First-principles data

Crystal & Space group & System & Functional & Result & observed \\
\hline
BaAgZn & P$\bar{6}$m2 & (0001)-oriented surface & DFT (r2SCAN) & surface energy per unit area 0.63 J/m^2 & - \\
V$_{5}$AlC$_{2}$ & Cmcm & NM calculation & DFT (r2SCAN) & mass per unit volume 5.45 g/cm³; atomization energy per atom 5.76 eV atom⁻¹; density of states at the Fermi level 0.503 per eV per atom & - \\
Pb$_{3}$Ti$_{2}$O$_{7}$ & I4/mmm & - & HSE06 with spin-orbit coupling where it matters, at 300 K & density of states effective mass for electrons m$_{de}$ with the HSE06 hybrid functional 2.33 m_0 & - \\
BaSrMgWO$_{6}$ & F$\bar{4}$3m & (100)-oriented surface & DFT (r2SCAN) & surface energy per unit area 1.26 J/m^2 & - \\
Ca5Sn2 & Cccm & - & DFT (r2SCAN) & V/N 32.5 A^3/atom & - \\
scheelite CaWO$_{4}$ & - & - & an optimally tuned hybrid (PBE-based) & tuned amount of Fock exchange in the short range 24.7 %; WF spread Ω for the orbital used to tune the hybrid 1.09 Å² & - \\
La$_{16}$YNi$_{7}$Ir$_{8}$O$_{48}$ & P$\bar{1}$ & - & r2SCAN+U & calculated E$_{gap}$ 0.00 eV & - \\
LiNbO3-type ZnTiO$_{3}$ & - & - & hybrid DFT (HSE06) & V/N 10.2 A^3/atom & - \\
Mn$_{3}$Co$_{4}$Ga & I4/mmm & (114)-oriented surface & DFT (r2SCAN) & work function φ 4.51 eV & - \\
C15 YIr2 & Fd-3m & - & revTPSS & calculated E$_{gap}$ 0.00 eV & band gap 0 eV (a metal, no gap) \\
NbCd8Zn7Si16P32 & I-4 & - & hybrid DFT (HSE06) & calculated E$_{gap}$ 0.77 eV & - \\
LiMgAlSe$_{3}$ & Cc & - & DFT (r2SCAN) & bulk modulus B$_{0}$ 41 GPa & - \\
C$_{6}$H$_{12}$O & Pc & arsenic dopant on an oxygen site & the study of a defect (r2SCAN+rVV10, along one configuration coordinate) & FWHM of the defect emission band at 300 K 0.68 eV; Huang-Rhys factor of the defect 3.7 & - \\
AlAsTe & Pnma & - & vdW-DF3-opt2 & V/N 27.4 A^3/atom & - \\
Hg2Sb3Cl & C2/c & atoms: as cut & G₀W₀@r2SCAN & calculated E$_{g}$^G₀W₀ 1.11 eV & - \\
Sc$_{4}$ZrN$_{4}$ & R$\bar{3}$m & - & DFT (r2SCAN) & elongation of the Wulff shape 1; flatness of the crystal's equilibrium form 1.093; area fraction of the dominant facet family in the Wulff shape 83 %; area-averaged γ of the equilibrium crystal shape (ECS) 1.41 J/m^2; formation energy of a 5 nm nanoparticle -1.734 eV atom⁻¹; Wulff shape sphericity Ψ 0.84 & - \\